Computed values

The band of the symmetric N-H stretch of NH2 bonded to Si (one mode per cell) at the reacting site after the step Ru(dmbd)(CO)3 → Ru(dmbd)(CO)2* + CO (dmbd = 2,3-dimethylbutadiene) on β-Si$_3$N$_4$(0001) (NH$_2$: 6.0 nm⁻², NH: 6.0 nm⁻²) (1.5 nm² cell) was studied in r2SCAN+rVV10 (remark: such values missed their lab check in r2SCAN+rVV10; the product may have lower forms), where its harmonic frequency equals 3475 cm⁻¹, its anharmonic wavenumber estimated from a Morse potential equals 3317 cm⁻¹ and its harmonic wavenumber after deuteration (H → D) equals 2513 cm⁻¹.
The band of the rock of CH2 bonded to C and Ru (mixed with the skeletal bend at CH bonded to two C, Pt and Ru; Ru-C stretch of CH bonded to two C, Pt and Ru; the lower in wavenumber of 2 such; one mode per cell) at the reacting site after the step Pt(MeCp)Me3 → C9H15Pt* + H* (Pt(MeCp)Me3 dissociates at a C-H bond of the ring's methyl) on pristine Ru(0001) (1.0 nm² cell) was studied in PBEsol (remark: such values missed their lab check in r2SCAN+rVV10; the product may have lower forms), where its harmonic frequency equals 312 cm⁻¹.
The S–P complex ($\mathrm{S_{P}}$–$\mathrm{P_{In}}$) in zincblende indium phosphide (space group No. 216) (charge +1, C3v symmetry, local vibrational mode: the 2nd highest of 6 found about its light atoms) was studied in HSE06 at r2SCAN's lattice (remark: further local modes may be missing), where its harmonic frequency calculated in the 64-atom host supercell with one k-point equals 375 cm⁻¹.
The band of the bend of OH bonded to In (mixed with the torsion of OH bonded to Si; the higher in wavenumber of 2 such; one mode per cell) at the reacting site after the step In-O-H* + HfCl4 → In-O-HfCl3* + HCl (earlier: InMe3 binds at O-H and loses Me as CH4, then H2O replaces the grafted group's Me with OH, releasing CH4 (twice)) on OH-terminated α-cristobalite SiO$_2$(101) with 4.9 single Si-OH groups per nm² (1.6 nm² cell) was studied in r2SCAN+rVV10 (remark: such values missed their lab check in r2SCAN+rVV10; the product may have lower forms), where its harmonic frequency equals 901 cm⁻¹ and its harmonic wavenumber after deuteration (H → D) equals 679 cm⁻¹.
Within HSE06 at r2SCAN's lattice, the Si–N complex ($\mathrm{Si_{Y}}$–$\mathrm{N_{O}}$) in cubic yttrium oxide (space group No. 206) (charge +4, C1 symmetry, local vibrational mode: the 3rd highest of 6) (remark: its lab check passed, but had no case like this) is found to have a harmonic vibrational frequency of 878 cm⁻¹.
Within rev-vdW-DF2, the band of the rock of CH3 bonded to N (mixed with the rock of CH3 bonded to C; N-C stretch of CH2 bonded to C and N; the higher in wavenumber of 2 such; 6 modes per cell) at the reacting site after the step Hf(NEtMe)4 → Hf(NEtMe)3* + NEtMe* on bare Ge(100), with buckled dimers (p(2×2)) (1.3 nm² cell) (remark: the product may have lower forms) is found to have an intensity-weighted harmonic frequency ΣI_iω_i/ΣI_i of 1137 cm⁻¹.
Within PBEsol, the band of the C-N stretch of N bonded to C and Mo (mixed with the Mo-N stretch of N bonded to C and Mo; the 3rd highest in wavenumber of 3 such; 2 modes per cell) at the reacting site after the step Si-H* + Mo(NtBu)2(NMe2)2 → Si-Mo(NtBu)2(NMe2)* + HNMe2 on H/Si(100)-(2×1) at 1 ML coverage (one H on each dimerized Si) (1.2 nm² cell) (remark: the product may have lower forms) is found to have an intensity-weighted harmonic frequency ΣI_iω_i/ΣI_i of 584 cm⁻¹.
The W–N complex ($\mathrm{W_{Mo}}$–$\mathrm{N_{S}}$) in molybdenite (molybdenum disulfide) (space group No. 194) (2H polytype, at the measured lattice, charge 0, Cs symmetry, local vibrational mode: the highest of 3) was studied in RPBE, where its harmonic vibrational frequency equals 591 cm⁻¹.
The C–C complex ($\mathrm{C_{O}}$–$\mathrm{C_{O}}$) in ferroelectric orthorhombic hafnium oxide (charge 0, at a 4-fold site of O, C1 symmetry, local vibrational mode: the highest of 2, mainly a stretch of C-C) was studied in PBEsol at r2SCAN's lattice (remark: its lab check passed, but had no case like this), where its harmonic vibrational frequency equals 1355 cm⁻¹.
The H–Al complex ($\mathrm{H_{i}}$–$\mathrm{Al_{Zn}}$) in sphalerite (zinc sulfide) (charge 0, C3v symmetry, local vibrational mode: the 4th highest of 5, in a phonon gap) was studied in r2SCAN (remark: its lab check passed, but had no case like this), where its harmonic vibrational frequency equals 241 cm⁻¹ and its vibrational frequency in the harmonic approximation with one sulfur-32 atom 2.58 Å from the defect's aluminum replaced by sulfur-34 equals 239 cm⁻¹.
The band of the rock of CH3 bonded to N (mixed with the antisymmetric deformation of CH3 bonded to N; the highest in wavenumber of 3 such; one mode per cell) at the reacting site before the step O-H* + O-SiMe2(NMe2)* → (O)2SiMe2* + HNMe2 (earlier: SiMe2(NMe2)2 binds at O-H and loses NMe2 as HNMe2) on hydroxyl-covered (0001) face of alpha-Al$_2$O$_3$ with 15.3 bridged OH groups/nm² (1.4 nm² cell) was studied in r2SCAN+rVV10 (remark: such values missed their lab check in r2SCAN+rVV10), where its harmonic frequency equals 1292 cm⁻¹ and its harmonic wavenumber after deuteration (H → D) equals 1194 cm⁻¹.
The Si–Al complex ($\mathrm{Si_{La}}$–$\mathrm{Al_{La}}$) in A-lanthanum oxide (charge -1, C1 symmetry, local vibrational mode: the 5th highest of 7, mainly a stretch of O-Al) was studied in r2SCAN (remark: its lab check passed, but had no case like this; the structure may be metastable in r2SCAN), where its harmonic vibrational frequency equals 657 cm⁻¹.
A loss peak (mostly the O-H stretch of hydrogen-bonded OH bonded to Ga and In) in the infrared difference spectrum (after less before, reacting groups only, field normal to the surface, 20 cm-1 line width) of the step O-H* + O-AlMe2* → (O)2AlMe* + CH4 (earlier: AlMe3 monomer binds at O-H and loses Me as CH4) on amorphous InGaZnO4 with 6.9 OH per nm² (1.2 nm² cell) was studied in r2SCAN+rVV10 (remark: such values missed their lab check in r2SCAN+rVV10; one small patch, and a learned potential made the glass; noisy force constants; the product may have lower forms), where its harmonic frequency equals 3444 cm⁻¹.
Within PBEsol, the band of the antisymmetric deformation of CH3 bonded to Si (mixed with the umbrella of CH3 bonded to N; 6 modes per cell) at the reacting site after the step SiMe3(NMe2) → SiMe3* + NMe2* on bare (010)-oriented β-Ga$_2$O$_3$ surface (1.4 nm² cell) (remark: such values missed their lab check in r2SCAN+rVV10; the product may have lower forms) is found to have an intensity-weighted harmonic frequency ΣI_iω_i/ΣI_i of 1386 cm⁻¹.
Within r2SCAN, the C–Ge complex ($\mathrm{C_{i}}$–$\mathrm{Ge_{C}}$) in diamond (carbon) (charge -1, Cs symmetry, local vibrational mode: the 4th highest of 5 found about its light atoms, mostly of atoms other than the defect's C) (remark: the defect has a further local mode, which wasn't calculated) is found to have a harmonic vibrational frequency of 1443 cm⁻¹ and an ω$_{harm}$ (¹²C → ¹³C at one C 1.32 Å from defect C) of 1418 cm⁻¹.
Within r2SCAN, the H–Ti complex ($\mathrm{H_{i}}$–$\mathrm{Ti_{Mg}}$) in magnesium oxide (MgO) (space group No. 225) (charge -1, C3v symmetry, local vibrational mode: the highest of 2) is found to have a harmonic vibrational frequency of 1978 cm⁻¹ and an ω$_{harm}$ (defect H → D) of 1413 cm⁻¹.
C on As's site next to Ga on As's site in zinc-blende GaAs (space group F-43m) (charge +1, Cs symmetry, local vibrational mode: the 3rd highest of 3, mainly a stretch of Ga-C) was studied in r2SCAN (remark: the structure may be metastable in r2SCAN; the ground state's spin is unsure), where its harmonic vibrational frequency equals 542 cm⁻¹, its harmonic frequency calculated in the 64-atom host supercell with one k-point equals 561 cm⁻¹ and its harmonic frequency with ¹³C substituted for ¹²C at the defect C atom equals 522 cm⁻¹.
Within PBEsol, the band of the bend of OH bonded to two Zr (mixed with the rock of CH3 bonded to Si; the lower in wavenumber of 2 such; 3 modes per cell) at the reacting site after the step O-H* + SiMe3(NMe2) → O-SiMe3* + HNMe2 on hydroxylated monoclinic ZrO2(001), with 7.5 bridging OH per nm² (1.1 nm² cell) (remark: such values missed their lab check in r2SCAN+rVV10; the product may have lower forms; less sure, as it couples to atoms that were held) is found to have an intensity-weighted harmonic frequency ΣI_iω_i/ΣI_i of 681 cm⁻¹.
Within rev-vdW-DF2, the band of the umbrella of CH3 bonded to Si (3 modes per cell) at the reacting site after the step O-H* + SiMe3(NMe2) → O-SiMe3* + HNMe2 on AlN(10$\bar{1}$0) passivated with one OH group on every outermost Al and one H atom on every outermost N (0.9 nm² cell) (remark: the product may have lower forms) is found to have an intensity-weighted harmonic frequency ΣI_iω_i/ΣI_i of 1228 cm⁻¹.
The P–Ag complex ($\mathrm{P_{Te}}$–$\mathrm{Ag_{Cd}}$) in zincblende cadmium telluride (charge +2, Cs symmetry, local vibrational mode: the highest of 4, mainly a stretch of Ag-P) was studied in PBEsol at r2SCAN's lattice (remark: the structure may be metastable in r2SCAN), where its harmonic frequency calculated in the 64-atom host supercell with one k-point equals 327 cm⁻¹.
The band of the Ir-O stretch of O bonded to Ir and Ru (2 modes per cell) at the reacting site after the step RuO4 → RuO3* + O* on pristine Ir(111) (1.0 nm² cell) was studied in rev-vdW-DF2 (remark: such values missed their lab check in r2SCAN+rVV10; the product may have lower forms), where its intensity-weighted harmonic frequency ΣI_iω_i/ΣI_i equals 460 cm⁻¹.
The band of the rock of CH3 bonded to C (mixed with the wag of CH2 bonded to C and three Mo; C-C stretch of CH3 bonded to C; the higher in wavenumber of 2 such; one mode per cell) at the reacting site before the step Et* → CH2=CH2* + H* (earlier: Et is adsorbed alone) on pristine Mo(110) (1.1 nm² cell) was studied in rev-vdW-DF2 (remark: such values missed their lab check in r2SCAN+rVV10), where its harmonic frequency equals 1018 cm⁻¹.
Within r2SCAN+rVV10, the band of the Mo-O stretch of O bonded to Mo and two W (mixed with the symmetric W-O stretch of O bonded to Mo and two W; one mode per cell) at the reacting site after the step MoO2Cl2 → MoO2Cl* + Cl* on pristine W(110) (1.1 nm² cell) (remark: such values missed their lab check in r2SCAN+rVV10; the product may have lower forms) is found to have a harmonic frequency of 546 cm⁻¹.
Mg on Sc's site next to N on O's site in cubic Sc2O3 (space group Ia-3) (charge +3, C1 symmetry, local vibrational mode: the 2nd highest of 2, an asymmetric O-N-O stretch) was studied in HSE06 at r2SCAN's lattice (remark: its lab check passed, but had no case like this), where its harmonic vibrational frequency equals 1014 cm⁻¹.
The band of the C-C stretch of CH bonded to two C and Ru (the higher in wavenumber of 2 such; 2 modes per cell) at the reacting site after the step RuCp2 → Ru(C5H5)* + C5H5* on pristine Rh(111) (1.0 nm² cell) was studied in rev-vdW-DF2 (remark: such values missed their lab check in r2SCAN+rVV10; the product may have lower forms), where its intensity-weighted harmonic frequency ΣI_iω_i/ΣI_i equals 1340 cm⁻¹.
S on N's site next to a vacancy of N in wurtzite GaN (space group P63mc) (charge 0, Cs symmetry, local vibrational mode: the 2nd highest of 3, in a phonon gap) was studied in HSE06 at r2SCAN's lattice (remark: its lab check passed, but had no case like this; the structure may be metastable in r2SCAN), where its harmonic vibrational frequency equals 373 cm⁻¹.